DFT results

MgTaCu4 [F-43m] by r²SCAN -> volume 13.6 Å³ per atom
orthorhombic CaInLaSn [Amm2] by r2SCAN+SOC -> volume 31.7 Å³ per atom
cubic AtK [F-43m] by HSE06 -> volume 68.2 Å³ per atom
cubic Al4TaZr [F-43m] by vdW-DF2 -> volume 17.4 Å³ per atom
monoclinic MnSi2Zr2 [C2/m] by PBEsol -> volume 15.9 Å³ per atom
Ti5Ir6Cu [Immm] by HSE06 -> volume 14.5 Å³ per atom
tetragonal BeCaO2 [I-42d] by PET-OMat-S (machine-learned potential) -> volume 10.4 Å³ per atom
hexagonal SnZr2 [P63/mmc] by r²SCAN -> volume 22.1 Å³ per atom